Task: estimate the PBEsol result for LuSc5Ta2O14 in C2 (+2.4% biaxial strain in the (001) plane).
Answer: distance from oxygen to the furthest atom in its first coordination sphere 2.312 Å and strain perpendicular to the (001) plane -1.657 %

Task: estimate the PBEsol result for ordered Hf0.5Zr0.5O2 in No. 7 (-2.4% [001] uniaxial strain).
Answer: distance from oxygen to the furthest atom in its first coordination sphere 2.241 Å and average transverse strain 0.657 %